With hybrid DFT (HSE06), we obtain for substitutional lanthanum on the silicon site in the vicinity of the polar-face 4H-SiC/SiO2 interface (0.9 Å into the 4H-SiC from interface 2, the C face, (000-1), of 4H-SiC against SiO2, at a site bonded to 4 C) (remark: one site in one model; includes a wider rearrangement of the stack) an effective correlation energy U (negative for negative-U behavior), charge state 0 of 1.04 eV.